Computed values

Within rev-vdW-DF2//r²SCAN+rVV10, the reaction O(surface) + F2(g) → 2 F(surface) + 1/2 O2(g) on rearranged form of fluorinated α-Al2O3(1-102), with terminal F and bridging F, after replacing 0.8 O per nm² by 2 F each (1.22 nm² cell) (remark: not checked against measurements; a rebuilt layer, which a real surface needn't reach) is found to have a mean energy of reaction for building up this coverage from zero of -4.57 eV.
The reaction H(surface) + 1/2 Cl2(g) → Cl(surface) + 1/2 H2(g) on H-terminated Ge(100)-(2×1), one H per dimer atom, after substituting Cl for 4.7 H per nm² (lateral cell area of 1.28 nm²) was studied in HSE06//r²SCAN+rVV10 (remark: r2SCAN+rVV10 missed its lab check on metals), where its mean energy of reaction for building up this coverage from zero equals -1.43 eV.
Within rev-vdW-DF2//r²SCAN+rVV10, the reaction H2O(g) → O(surface) + H2(g) on initially bare cubic TaN(100), after adsorbing 20.8 O per nm² (0.77 nm² cell) (remark: not checked against measurements; a rebuilt layer, which a real surface needn't reach; r2SCAN+rVV10's magnetism here may be an artefact; the slab may be too thin; the starting surface has a lower form) is found to have a mean energy of reaction for building up this coverage from zero of -1.68 eV.
The reaction HBr(g) → Br(surface) + 1/2 H2(g) on initially unpassivated InP(110) with bromine adsorbed to an areal density of 8.2 atoms/nm² (lateral cell area of 1.47 nm²) was studied in r²SCAN+rVV10 (remark: this method missed its lab check on metals; a rebuilt layer, which a real surface needn't reach), where its mean energy of reaction for building up this coverage from zero equals -1.06 eV.